Calculated properties

We ran r2SCAN ΔSCF on an O atom (neighbours Ga at 1.88 Å (which has 4 O), Ga at 1.88 Å (4 O), Ga at 2.03 Å (5 O); 3.34 Å from the defect) at an O vacancy (charge 0; the missing O was bonded to 2 Ga and 2 Zn; nearest metals Zn at 2.1 Å, Ga at 2.2 Å, Ga at 2.2 Å, Zn at 2.3 Å and Ga at 3.5 Å) in amorphous Ga-Zn-O with Ga:Zn = 2:1 (remark: not checked against measurements; a learned potential made the glass) and found that its ΔBE(O 1s) relative to the O mean in the defect-free film is 0.05 eV.
When the W_Hf substitutional defect near the interface of amorphous HfO2 on 1L WSe2 (at a depth of 5.9 Å in amorphous HfO2 from interface 1, 7-fold coordinated by O) is calculated with HSE06+D3(BJ) (remark: one site in one model), the net spin moment, q = +2 is 0.00 μ_B, the minimum bond length at the W atom (W–O bond), charge state +2 is 1.863 Å and the IAO charge on the tungsten atom (q = +2) is 2.06 e.
When a Hf atom (bonded to 6 O at 2.08 to 2.38 Å; 3.9 Å from the defect's centre; 2.8 Å into the monoclinic HfO2(010) from the electrode's outer plane) at H on O's site (1.8 Å into the monoclinic HfO2(010) from the electrode's outer plane) in a stack of monoclinic HfO2(010) film contacted on both sides by Mo(110) is calculated with DFT (r2SCAN) (remark: one small model of the interface; atoms move off their sites), the ground-state atoms-in-molecules (AIM) charge on Hf is 2.51 e and the change in the atom's electron count on creating its core hole, for bands within about 1 eV of the Fermi level is 0.47.
When an N atom (bonded to 2 C, and to Al of the surface) of intact adsorbed pyridine on clean surface of Al2O3 in the amorphous phase (0.90 nm⁻² coverage) is calculated with HSE06 ΔSCF on r2SCAN+rVV10 geometries (remark: one small patch, and a learned potential made the glass; a bond of the surface opens; less sure, as electrons probably drifted into a level that the hole pulls down), the binding energy E_b of the nitrogen 1s level with respect to the vacuum level of the surface without adsorbates (calibrated to one measured line) is 406.86 eV.
We ran DFT-PBEsol on polar orthorhombic (Pca21) Hf0.5Zr0.5O2 with Gd on 12.5% of the cation sites and F on 6.25% of the anion sites (stress-free, one quasi-random Hf14Zr14Gd4O60F4 cell, single domain, axis 1 the long one and 3 along the polarization as counted from fluorite) (remark: not checked against measurements) and found that its piezoelectric strain constant d33 is -2.3 pm/V, its piezoelectric strain constant d31 is -1.8 pm/V, its piezoelectric strain constant d32 is -2.1 pm/V, its piezoelectric strain constant d15 is -2.1 pm/V, its piezoelectric strain constant d24 is 8.5 pm/V and its effective d33,f of a film clamped by its substrate, along c is -3.73 pm/V.
We ran G0W0@ωB97X-D3(BJ)//ωB97X-D3(BJ) on gaseous InMe2Et (name: ethyldimethylindium) (remark: not checked against measurements) and found that its binding energy of occupied level 8 counted down from the HOMO, degenerate levels counted once is 19.7 eV, its binding energy of occupied level 9 counted down from the HOMO, degenerate levels counted once is 21.4 eV, its binding energy of occupied level 10 counted down from the HOMO, degenerate levels counted once is 23.2 eV, its binding energy of occupied level 11 counted down from the HOMO, degenerate levels counted once is 23.7 eV, its binding energy of occupied level 12 counted down from the HOMO, degenerate levels counted once is 23.8 eV and its binding energy of occupied level 13 counted down from the HOMO, degenerate levels counted once is 24.0 eV.
When an O atom (bonded to 4 In; 3.87 Å from the defect) at interstitial H (charge -1; as a hydroxyl; nearest metals In at 2.6 Å, In at 2.6 Å, In at 3.0 Å, In at 3.0 Å and Ga at 3.2 Å) in amorphous In-Ga-O with In:Ga = 3:1 is calculated with LAK on r2SCAN geometries (remark: such values missed their lab check; a learned potential made the glass; it may ionize in a larger cell; metals trap two of the electrons, and in HSE06 such forms are almost never as stable as charge +1; includes a lasting rearrangement of the glass), the ¹⁷O quadrupole coupling C_Q (eQV_zz/h) is -2.48 MHz.
When an In atom (with a share of the trapped electrons; neighbours O at 2.04, 2.12 and 2.29 Å; nearest metal In at 3.03 Å; 1.57 Å from the defect) at an O vacancy (charge 0; the missing O was bonded to 3 In; nearest metals In at 1.6 Å, In at 1.9 Å, In at 2.1 Å, In at 3.6 Å and In at 3.6 Å) in amorphous In-Zn-O with In:Zn = 5:1 is calculated with r2SCAN ΔSCF (remark: not checked against measurements; a learned potential made the glass), the ΔBE(In 3d) relative to the In mean in the defect-free film is 0.01 eV.
We ran optB88-vdW//rev-vdW-DF2 on the reaction CoCl2* + Si* → CoCl* + SiCl* on Co/Si-terminated CoSi2(110) (remark: the same calculation in rev-vdW-DF2 missed its lab check; the saddle is only one stage's, and another may be higher; DFT didn't follow the whole path) and found that its energy barrier measured from the isolated adsorbed reactants is 0.42 eV.
When the etch step (*Ge)2(*GeH)Ge(OH) + HBr(g) → (*Ge)2GeBr(OH) + *GeH2 (HBr breaking the Ge-Ge dimer bond) on (100) face of germanium in the 2×1 reconstruction, with each dimer passivated by one OH and one H and OH confined to one side of the row (at the Ge initially bonded to O at 1.80 Å and to Ge at 2.44, 2.45 and 2.51 Å, breaking its 2.51 Å bond, 1.28 nm² cell) is calculated with r2SCAN+rVV10 (remark: not checked against measurements), the E_rxn (product minus isolated reactants) is -0.87 eV.
We ran r2SCAN+rVV10 on the band of the antisymmetric C-H stretch of CH3 bonded to two Rh (one mode per cell) at the reacting site after the step OMe* → O* + CH3* (earlier: OMe is adsorbed alone) on bare Rh(111) (1.0 nm² cell) (remark: such values missed their lab check in r2SCAN+rVV10; the product may have lower forms) and found that its harmonic vibrational frequency is 3083 cm^-1, its anharmonic vibrational frequency in the Morse approximation is 2949 cm^-1 and its harmonic wavenumber after deuteration (H → D) is 2286 cm^-1.
When S randomly substituted for Ru in elemental ruthenium (space group P63/mmc, no. 194) (12.0 for every 100 atomic sites of the perfect crystal) is calculated with DFT-PBEsol (remark: many defects may have changed form on relaxing), the volumetric mass density is 11.5 g/cm^3 and the ΔV/V_0 vs. the defect-free crystal with equal site count (uncertainty ≥ 0.5 percentage points) is 1.4 %.
We ran r2SCAN+rVV10 on the etch step *AsH + HBr(g) → Br (on 1 Ga) + *AsH-H (HBr splitting its H-Br bond; once the site has reacted with 1 HBr) on bare GaAs(110) (1.35 nm² cell) and found that its r(As–H) (newly formed bond, product) is 1.52 Å.
When the Ti-Be pair (Ti_Si–Be_Si) in 4H-carborundum (4H polytype, charge 0, spin 1, on the hexagonal site of Si and the quasi-cubic site of Si, about Cs symmetry, nucleus: Ti with 4 C at 1.99 to 2.06 Å, part of the defect, 4.33 Å from the atom with the most spin) is calculated with DD-PBE0 on HSE06 geometries, the Voronoi atomic spin population ρ is 0.103 electrons.
We ran HISS on an As vacancy with added H near the Al2O3/As-terminated In0.5Ga0.5As(001) interface (1.1 Å below the upper Al2O3/As-terminated In0.5Ga0.5As(001) interface (interface 1), in the In0.5Ga0.5As) (remark: one site in one model; one charge is only metastable; the same calculation in HSE06 missed its lab check) and found that its ε(+2/+1) − E_VBM, In0.5Ga0.5As is 0.96 eV.
We ran transition-state theory with Eckart tunneling on ωB97M-V//ωB97X-D3(BJ) on the gas-phase oxygen atom transfer reaction RuH2(PF3)3 + N2O → RuH2(O)(PF3)3 + N2 (remark: this method missed its lab check on rates; needs a change of spin, so may be far slower; a far lower saddle may exist) and found that its common logarithm of the limiting high-pressure second-order rate constant in cm³/(molecule·s) at 100 °C via the singlet pathway is -29.4, its common logarithm of the limiting high-pressure second-order rate constant in cm³/(molecule·s) at 200 °C via the singlet pathway is -26.0, its common logarithm of the limiting high-pressure second-order rate constant in cm³/(molecule·s) at 300 °C via the singlet pathway is -23.7 and its common logarithm of the limiting high-pressure second-order rate constant in cm³/(molecule·s) at 400 °C via the singlet pathway is -22.0.